r2SCAN+rVV10 predicts that EtSH adsorbed on Ge(100)-(2×1), with one H on each dimer atom (coverage 0.78 per nm², intact) has an E_def,surf of 0.01 eV, an energy cost of distorting the adsorbate from its free geometry to its adsorbed geometry of 0.00 eV, an adsorbate-surface interaction energy E_int at the adsorbed geometry of -0.32 eV and a nonlocal correlation contribution to the adsorption energy (dispersion) of -0.22 eV.

PBEsol on r2SCAN+rVV10 geometries predicts that a free-standing brookite TiO2(001) slab with 10 cation layers (hkl relative to a 9.2 Å × 5.4 Å × 5.1 Å cell, unpassivated) (remark: not checked against measurements; these methods wrongly put other TiO2 phases below rutile) has a relative energy E_rel (bulk P42/mnm rutile = 0) of 118.5 meV per cation and an energy of the parent bulk crystal relative to bulk rutile (P42/mnm) of -41.9 meV per cation.

rev-vdW-DF2 predicts that a single Au adatom on TiN(111), with a full layer of O in the places of the next N (remark: the same calculation in r2SCAN+rVV10 missed its lab check on metal adatoms; the adatom is metastable, as it's lower once it enters or rearranges the surface; an idealized termination) has an E_ad, free-atom reference (negative for exothermic adsorption) of -0.565 eV.

DFT-PBEsol predicts that polar orthorhombic (Pca21) ZrO2 with Ni on 3.12% of the cation sites and compensating vacancies on 1.56% of the O sites (stress-free, one quasi-random Zr31NiO63 cell, single domain, axis 1 the long one and 3 along the polarization as counted from fluorite) (remark: not checked against measurements) has an e33 piezoelectric coefficient of -1.36 C/m2, an e31 piezoelectric coefficient of -1.35 C/m2, an e32 piezoelectric coefficient of -1.62 C/m2, an e15 piezoelectric coefficient of -0.22 C/m2 and an e24 piezoelectric coefficient of 0.74 C/m2.

ωB97M-V//ωB97X-D3(BJ) predicts that the dissociation of gaseous GeCl3(NH2)⁺ into GeCl2(NH2) and Cl⁺ (remark: not checked against measurements) has a 0 K dissociation energy of 6.91 eV.

PBEsol ΔSCF on r2SCAN geometries predicts that a complex of Al at the Si position and a N vacancy defect in β-silicon nitride (charge 0, on the N site with 3 Si at 1.73 Å, atom: Si with 3 N at 1.73 to 1.75 Å, 1.7 Å from the defect) (remark: such values missed their lab check; the frozen core may make Si's shifts 10 to 20% too large) has a Si 2p BE shift vs. pristine crystal of -0.03 eV.

HSE06 on r2SCAN geometries gives an In atom (neighbours O at 2.07, 2.07, 2.11, 2.22 and 2.27 Å; nearest metal Zn at 3.18 Å; 3.2 Å from the defect) at interstitial H (charge 0; as H on metal; nearest metals Zn at 1.7 Å, Zn at 1.7 Å, Ga at 2.8 Å, In at 3.1 Å and In at 3.2 Å) in a-InGaZnO4 (cooling rate 3 K/ps) (remark: a learned potential made the glass; the structure isn't a minimum in HSE06; this form is never the stable one in HSE06) a s-orbital spin population in the atom's PAW sphere of -0.002 electrons, a p-projected spin density integrated over the atomic PAW sphere of -0.002 electrons and a l = 2 spin population in the atom's PAW augmentation sphere of 0.001 electrons.

HSE06-D3(BJ)//r2SCAN+rVV10 predicts that the reaction Ni* + CH3CN(g) → Ni(CH3CN)* at a top Ni atom (originally bonded to 5 Cl) on NiCl2 (10-14) surface (simulation cell with a 1.44 nm² cross-section parallel to the surface) (remark: not checked against measurements) has an energy change on ligand uptake of -0.80 eV.

RPBE//r2SCAN+rVV10 predicts that the reaction O-Hf(NEtMe)3* + O → O-Hf(NEtMe)2(NMeCHMe)* + OH (hydrogen abstraction by a radical; following O-H* + Hf(NEtMe)4 → O-Hf(NEtMe)3* + HNEtMe; the grafted Hf is bonded to two O of the surface) on hydroxylated monoclinic-phase HfO2 (-111), OH site density 2.3 per nm² terminal plus 2.3 per nm² bridging (cell cross-section 1.31 nm² parallel to the surface) (remark: not checked against measurements) has a net reaction energy including product desorption, from separated reactants to separated products of -0.77 eV and an energy change from the separated reactants to the separated products, at the energetically preferred site found of -0.83 eV.

DFT (r2SCAN) predicts that the superlattice extrinsic stacking fault on (111) in Cu3Pt (space group Pm-3m) (with a shift of 1/3[-1-12] on each of two neighbouring planes) (remark: rough) has an expansion normal to the fault plane of -0.04 Å.

RPBE//rev-vdW-DF2 predicts that the reaction Co(tmeda)Cl2(g) + 3 SiH3CH3(g) → CoSi2(s) + tmeda(g) + SiCl2(g) + 3/2 C2H4(g) + 6 H2(g) (tmeda: tetramethylethylenediamine) (remark: this method missed its lab check, putting depositions too far uphill) has an electronic energy of reaction of 1.83 eV, a reaction free energy at 200 °C with each gas at 1 bar of -1.77 eV, a reaction free energy at 300 °C with each gas at 1 bar of -2.39 eV and a reaction free energy at 400 °C with each gas at 1 bar of -3.03 eV.

transition-state theory on rev-vdW-DF2 on r2SCAN+rVV10 geometries gives one Se atom on free-standing graphene with a single C vacancy (remark: not checked against measurements; only between two bound sites, not for getting free; rough, by a factor of ten or more; no tunnelling) a log10 of the hopping rate in 1/s over the barrier through the sheet, from the landing position at 25 °C of -55.8 and a log10 of the hopping rate in 1/s over the barrier through the sheet, from the landing position at 400 °C of -17.7.

RPBE ΔSCF on r2SCAN+rVV10 geometries gives a C atom (bonded to 3 H and O) of intact adsorbed SiMe3(OMe) on clean (111) surface of rhodium (adsorbed at a surface density of 1.01 × 10¹⁴ per cm²) (remark: not checked against measurements) a core-level C 1s binding-energy shift (relative to C bonded to 3 H and O in gaseous SiMe3(OMe), after adding the adsorbate-free surface's work function) of -1.16 eV.

r2SCAN+rVV10 gives a surface Mo atom (bonded to O and 10 Mo, and to Zn of the adsorbate; 1.2 Å below the adsorbate-free surface's top heavy atom; one of 2 alike) beside reacted ZnEt2 (split into C2H5Zn (on Mo) and C2H5 (on Mo)) on O(2×1)/Mo(110) with threefold-hollow adsorption at θ_O = 0.5 (adsorbed at a surface density of 0.89 × 10¹⁴ per cm²) (remark: other products may be lower) a length of the Mo–O bond of 2.06 Å, a shortest Mo-Mo bond distance of 2.61 Å, a maximum Mo–Mo bond length of 3.20 Å and a d(Mo–Zn_ads) of 2.86 Å.

LDA on r2SCAN+rVV10 geometries gives the 180° wall between polar domains on the (11-20) plane of wurtzite Al0.917Y0.083N (armchair domain wall, single random-alloy snapshot (240 sites)) (remark: not checked against measurements) a domain wall energy per unit area of 252 mJ/m² and an average activation energy per unit wall area for moving a flat domain wall by one step of 262 mJ/m².

RPBE//rev-vdW-DF2 gives adsorbed AlCl on the (0001) surface of ruthenium (1.02 nm² of surface per periodic cell) (remark: not checked against measurements; the surface itself rearranges) an average E_ads at 12.8 adsorbates/nm², negative for exothermic adsorption of -1.89 eV.

PBEsol on rescaled r2SCAN geometries gives a suspended (111)-oriented film, 1.24 nm in thickness, of cubic Cu (copper) (space group Fm-3m) (6 atomic layers thick, top surface covered by an ordered oxygen overlayer at 9 atoms nm⁻²) (remark: not checked against measurements) a [E(slab + n O) − E(slab) − (n/2) E(O2)]/n without ZPE of -1.14 eV.

CCSD(T)//ωB97X-D3(BJ) predicts that MgCl⁺ formation from gas-phase MgClI (e⁻ + MgClI → MgCl⁺ + I + 2e⁻) (remark: not checked against measurements) has a thermodynamic threshold energy at 0 K of 11.06 eV.

r2SCAN on PBEsol geometries gives the 90° (edge) 1/2⟨111⟩ dislocation in cubic Nb (niobium metal) (space group Im-3m) (Burgers vector b = 1/2⟨111⟩, line direction ξ = ⟨112⟩, glide on (110), dipole supercell, d_core–core = 25 Å) (remark: not checked against measurements) an E/L (core + elastic) of 0.587 eV/Å.

HSE06-D3//r2SCAN+rVV10 predicts that an amorphous Si2N2O surface (NH2: 1.7 nm⁻², OH: 3.4 nm⁻², NH: 3.4 nm⁻²) with adsorbed WF6 (non-dissociative adsorption, θ = 0.85 nm⁻²) (remark: not checked against measurements; one small patch, and a learned potential made the glass; the surface is metastable, as it has a lower form; a bond of the surface opens) has a ΔE_ads (negative means binding) of -1.31 eV.

DFT (LDA) gives rutile TiO2 with 2 Al for Ti and 1 O vacancy in 8 formula units (lowest arrangement found, (100) film at +1% biaxial strain, space group P1, the ideal rutile cell's axes, single domain at 0 K and fixed strain) (remark: the same calculation in r2SCAN+rVV10 missed its lab check; undoped rutile TiO2 comes out much too soft) a smallest principal value of the zero-frequency dielectric tensor of 28.6, an intermediate principal value of the static permittivity tensor of 32.5 and a static relative permittivity ε_r (maximum principal value) of 77.5.

HSE06 ΔSCF on r2SCAN geometries predicts that Au at the Si position in alpha-quartz silicon dioxide (space group P3221) (charge -1, atom: Si with 4 O at 1.60 to 1.63 Å, 3.1 Å from the defect) (remark: such values missed their lab check; the frozen core may make Si's shifts 10 to 20% too large) has a Si 2p BE shift vs. pristine crystal of -1.47 eV.

r2SCAN+rVV10 gives the reaction 1/2 H2(g) → H(surface) on reconstructed clean β-Ga2O3(010) surface after adsorption of 7.3 H/nm² (simulation cell with a 1.37 nm² cross-section parallel to the surface) (remark: not checked against measurements; a rebuilt layer, which a real surface needn't reach) a cumulative average reaction energy up to this coverage, starting from zero of -0.66 eV and a coverage-averaged reaction energy, 2.9 nm⁻² → this coverage of -0.62 eV.

scalar-relativistic r2SCAN predicts that the isolated neutral Sc–Ba diatomic system (lowest electronic state found, unrestricted calculation) has a 2M_S at R = 0.25 Å of 1, a 2M_S at R = 0.3 Å of 1, a 2M_S at R = 0.35 Å of 3, a 2M_S at R = 0.45 Å of 3, a 2M_S at R = 0.5 Å of 3 and a 2M_S at R = 0.6 Å of 3.